Q: What does DFT-r2SCAN give for NaAl(CO3)(OH)2 (space group Imma)?
A: The electron density of states mass is 0.57 m_e, the effective density of conduction states at 300 K is 1.1e+19 per cm³, the distance to the next conduction band is 0.58 eV, the hole mass is 7.7 m_e, the hole density of states mass is 10 m_e and the effective density of valence states at 300 K is 8.2e+20 per cm³.